PET-MAD-S 1.6 (machine-learned potential) predicts that LiAgF2(100) in No. 31 (9.4 Å thick film) has a surface energy of 0.4 J/m2.
r2SCAN predicts that the (001) surface of B20 CoSi in P213 (6.6 Å film) has a surface energy of 2.1 J/m2.
r2SCAN predicts that FeB-type HfSi(100) in No. 62 (13.8 Å thick film) (remark: doubtful: it includes the strain energy of another functional's geometry) has a surface energy of 2.6 J/m2.
MACE-MPA-0 (machine-learned potential) gives the (0001) facet of low quartz (SiO2) (7.4 Å thick film) a surface energy of 2.2 J/m2. Experimentally, SiO2 (quartz, P3121) has a mean surface energy of 0.78 J/m² (powder).
r2SCAN predicts that the (110) surface of MnFeNi in Pmmm (4.0 Å film) (remark: doubtful: it includes the strain energy of another functional's geometry) has a surface energy of 1.7 J/m2.
PET-OMat-S (machine-learned potential) gives ordered Na0.5Li0.5S(010) in No. 12 (11.4 Å thick film) a surface energy of 0.4 J/m2.
PBEsol gives orthorhombic ZnGeN2(100) in No. 33 (8.2 Å thick film) a surface energy of 1.7 J/m2.
r2SCAN gives the (001) surface of TiAu2 in I4/mmm (16.9 Å film) (remark: doubtful: it includes the strain energy of another functional's geometry) a surface energy of 1.7 J/m2.
revPBE gives the (110) surface of Ag in Fm-3m (4.2 Å film) (remark: doubtful: it includes the strain energy of another functional's geometry) a surface energy of 0.7 J/m2. As measured, Ag (Fm-3m) has a mean surface energy of 1.12 J/m² (polycrystal).
RPBE predicts that Ta2NbC3(001) in No. 71 (9.5 Å thick film) (remark: doubtful: it includes the strain energy of another functional's geometry) has a surface energy of 3.2 J/m2.
PBE+D3(BJ) predicts that ordered Ga0.5Al0.5Sb(11-20) in No. 160 (8.7 Å thick film) (remark: doubtful: it includes the strain energy of another functional's geometry) has a surface energy of 0.7 J/m2.
PBEsol gives rock salt BaS(110) in No. 225 (11.4 Å thick film) a surface energy of 0.7 J/m2.
PBEsol gives Ga2AlN3(11-20) in No. 156 (9.5 Å thick film) a surface energy of 2.1 J/m2.
PBE predicts that the (101) surface of LaFe2P2 in I4/mmm (3.6 Å film) (remark: doubtful) has a surface energy of 1.6 J/m2.
PET-OMAD-S (machine-learned potential) predicts that LaRhGe3(100) in No. 107 (6.7 Å thick film) has a surface energy of 1.0 J/m2.
PBE+D3(BJ) predicts that ordered Hg0.5Mg0.5Se0.5Te0.5(11-20) in No. 160 (9.0 Å thick film) (remark: doubtful: it includes the strain energy of another functional's geometry) has a surface energy of 0.4 J/m2.
revPBE+D3(BJ) gives hexagonal Rb3Sb(0001) (5.6 Å thick film) (remark: doubtful: it includes the strain energy of another functional's geometry) a surface energy of 0.3 J/m2.
r2SCAN gives B2 MnPd(110) (4.3 Å thick film) (remark: not the ground state; doubtful: it includes the strain energy of another functional's geometry) a surface energy of 1.4 J/m2.
PBEsol gives ordered Mg0.25Zn0.75O(11-20) in No. 156 (8.1 Å thick film) a surface energy of 1.1 J/m2.
r2SCAN predicts that Ir5CoAl6(010) in No. 65 (19.1 Å thick film) (remark: doubtful: it includes the strain energy of another functional's geometry) has a surface energy of 2.1 J/m2.
r2SCAN gives the (11-20) surface of NaSn2As2 in R-3m (4.1 Å film) (remark: doubtful: it includes the strain energy of another functional's geometry) a surface energy of 0.6 J/m2.
PBEsol predicts that antiferrodistortive SrTiO3(100) (8.2 Å thick film) (remark: doubtful: the cells may differ in a second way, such as a distortion that only some of them made, so their differences needn't come from the stated change) has a surface energy of 1.1 J/m2.
PBE+D3 predicts that rock salt KF(001) (10.6 Å thick film) (remark: doubtful: it includes the strain energy of another functional's geometry) has a surface energy of 0.3 J/m2.
MACE-MPA-0 (machine-learned potential) gives ordered CuIn0.5Al0.5O2(11-20) in No. 164 (7.8 Å thick film) a surface energy of 0.7 J/m2.